RPBE predicts that Cl segregated at the Σ3 (112)[11̄0] symmetric tilt grain boundary in fcc Rh (Γ = 1/0.71 atoms/nm²) (remark: only its sign in r2SCAN was checked against measurements) has a Δ(2γ_int) per solute atom in the Rice-Wang model, solute in the as-cleaved position (negative = embrittling) of -2.64 eV. r2SCAN predicts that C at the coincidence-site interface formed by Ru(0001) and wurtzite-type AlN(0001̄) with N termination (areal solute density 1/0.76 nm⁻², commensurate 4:3 surface cells, θ = 30°, ε(AlN) = 0.5%, 0.5%) (remark: this method missed its lab check; an idealized interface, with no sites tried inside the AlN; includes a transfer of charge that parted faces wouldn't have) has a Rice-Wang ΔW_sep per solute, solute retained on the cleaved AlN surface (< 0 embrittling) of -1.78 eV and a solute effect on work of separation, ΔW_sep per unit area, solute on the AlN cleavage surface of -0.38 J m⁻². PBEsol gives interstitial N at the metastable form of the coincidence interface of C54 TiSi2(001) with N-terminated TiN(111) (one solute atom per 1.38 nm², matched at 7:19 surface cells, rotated by 4.2°, TiN strained by -3.1% and -3.6%, with a the shortest axis and c the longest) (remark: the same calculation in r2SCAN missed its lab check; an idealized interface, with no sites tried inside the TiN; the clean interface may be only metastable; the fracture surfaces are metastable; the conductor would break within itself first) a Rice-Wang ΔW_sep per solute, solute retained on the cleaved TiN surface (< 0 embrittling) of 0.79 eV. rev-vdW-DF2 gives S substituting for Ni at the coincidence interface of NiAl(110) with two sheets of graphene (one solute atom per 1.04 nm², matched at 9:20 surface cells, rotated by 30°, graphene strained by 0.8% and -1.2%) (remark: the same calculation in r2SCAN missed its lab check; an idealized interface, with no sites tried inside the graphene) a Rice-Wang ΔW_sep per solute, solute retained on the cleaved NiAl surface (< 0 embrittling) of -0.34 eV. r2SCAN gives Ta substituting for Ru at the Σ5 (310)[001] symmetric tilt grain boundary in CsCl-type RuAl (one solute atom per 0.84 nm²) (remark: not checked against measurements) a Rice-Wang change in cleavage work per impurity atom (negative when embrittling), impurity at its minimum-energy site on either cleaved surface of -0.39 eV, a ΔW_sep (solute at its lowest-energy fracture-surface site) of -0.07 J m⁻² and a fracture-surface segregation energy, lowest over the sites of both surfaces, relative to substitutional solute in bulk RuAl (negative = attractive) of -1.72 eV. r2SCAN predicts that Ti→Rh substitution (Ti in place of Rh) at the Σ3 (111)[11̄0] symmetric tilt GB in CsCl-structure RhAl (Γ = 1/0.61 atoms/nm²) (remark: not checked against measurements; the fracture surfaces are metastable) has a Δ(2γ_int) per solute atom in the Rice-Wang model, solute in the as-cleaved position (negative = embrittling) of -0.75 eV, a ΔW_sep (solute at its as-cleaved surface site) of -0.20 J m⁻² and a FS segregation energy of the solute from a substitutional site in bulk RhAl, solute remaining at the site exposed by cleavage (negative = bound) of -1.94 eV. RPBE predicts that S at the coincidence-site interface formed by Rh(111) and wurtzite-type AlN(0001̄) with N termination (areal solute density 1/0.75 nm⁻², commensurate 4:3 surface cells, θ = 30°, ε(AlN) = -0.1%, -0.1%) (remark: the same calculation in r2SCAN missed its lab check; an idealized interface, with no sites tried inside the AlN) has a Rice-Wang ΔW_sep per solute, solute retained on the cleaved Rh surface (< 0 embrittling) of -1.67 eV. RPBE+D4 gives atomic carbon at the coherent boundary between (111)-oriented Cu and two-layer h-BN (areal solute density 1/0.66 nm⁻², commensurate 1:1 surface cells, θ = 0°, ε(BN) = 0.7%, 0.7%) (remark: the same calculation in r2SCAN missed its lab check; an idealized interface, with no sites tried inside the BN; includes a transfer of charge that parted faces wouldn't have) a Rice-Wang ΔW_sep per solute, solute retained on the cleaved BN surface (< 0 embrittling) of 4.04 eV.